Calculated properties

formula  system  theory  remark  result
substrate-free ZrO₂ film with a thickness of 2 cation layers, cut parallel to the (111) plane of the polar Pca21 crystal  46 Å² surface cell, each face with 4 O replaced at 2 F per O, polar along [001], faces identified by polarization as cut  r²SCAN+rVV10  not checked against measurements; the film left that phase as it relaxed, and what it became depends on the search; the phase may yet survive in DFT  excess energy per surface area (mean of both faces, relative to the crystal and free HF and H2O at 0 K) -1.090 J/m²; energy relative to the bulk monoclinic (P21/c) phase and free HF and H2O at 0 K -743.5 meV per cation; energy change from the bare film (per O replaced by 2 F, taking up HF and giving off H2O, negative if favorable) -1.815 eV; vacuum level at the polarization's positive face minus that at its negative face 0.43 eV
substrate-free HfO₂ film with a thickness of 6 cation layers, cut parallel to the (001) plane of the polar Pca21 crystal  polar c axis, 1×2 supercell, 1 OH⁻ adsorbed on the positive surface and as many H⁺ on the negative surface per 52 Å² cell  one-shot HSE06 on r²SCAN+rVV10 orbitals and geometries  not checked against measurements; includes the effect of the field from its faces' net charge  excess energy per surface area (mean of both faces, relative to the crystal and free H2O at 0 K) 1.493 J/m²; energy relative to the bulk monoclinic (P21/c) phase and free H2O at 0 K 478.7 meV per cation
a free-standing (001) film of 4 cation layers cut from polar orthorhombic (Pca21) Hf0.5Zr0.5O2  polar axis c, Hf and Zr in alternate planes, with 2 × (O replaced by 2 F) on each face per 26 Å² cell, faces named by its polarization as cut  PBEsol on r²SCAN+rVV10 geometries  not checked against measurements; the film left that phase as it relaxed, and what it became depends on the search  excess energy per surface area (mean of both faces, relative to the crystal and free HF and H2O at 0 K) -1.369 J/m²; energy relative to the bulk monoclinic (P21/c) phase and free HF and H2O at 0 K -509.0 meV per cation; vacuum level at the polarization's positive face minus that at its negative face 0.00 eV